r2SCAN gives Ni migration by the interstitial mechanism in Hf [P63/mmc] (remark: this method missed its lab check; a lower path may be missing) an energy of the highest saddle above the substitutional guest of 0.82 eV.
PBEsol on r2SCAN geometries predicts that Cr_{i} diffusion in Ti [#194] (remark: the same calculation in r2SCAN missed its lab check; a lower path may be missing) has an energy of the highest saddle above the substitutional guest of 1.12 eV.